La5RuTe4 (space group I4/m), (001) surface, 12.8 Å film / vdW-DF3-opt2 / DOS within ~0.2 eV of EF 0.711 states/eV per atom
orthorhombic Gd3InO6 (gadolinium indium oxide) (space group Cmc21, #36), neutral indium on the gadolinium site (In_Gd) (site 1 of 2), 40-atom supercell / PBEsol / average outward breathing displacement of the defect's nearest neighbours -0.058 Å / maximum host-atom displacement Δr_max 0.094 Å